monoclinic NaIn2PaSe4 (P2/m) by r2SCAN+rVV10 => occupation n_4p per Se atom 4.5, selenium 4p band centre (filled states only, valence band top at zero) -2.85 eV
orthorhombic La6N3S4Br (Pnma) by r²SCAN => occupation n_5d per La atom 1.7, lanthanum 5d band centre (filled states only, valence band top at zero) -2.48 eV, occupation n_4f per La atom 0.2, lanthanum 4f band centre (filled states only, valence band top at zero) -1.18 eV, occupation n_2p per N atom 3.9, nitrogen 2p band centre (filled states only, valence band top at zero) -0.98 eV
monoclinic Sc6C2NS2 (C2/m) by r²SCAN => occupation n_3p per S atom 4.8, sulfur 3p band centre (filled states only, Fermi level at zero) -4.90 eV
rhombohedral Na8CeSi6O18 (R-3m) by r²SCAN => occupation n_5d per Ce atom 1.4, cerium 5d band centre (filled states only, valence band top at zero) -3.07 eV, occupation n_4f per Ce atom 0.9, cerium 4f band centre (filled states only, valence band top at zero) -1.48 eV, occupation n_3p per Si atom 0.9, silicon 3p band centre (filled states only, valence band top at zero) -4.03 eV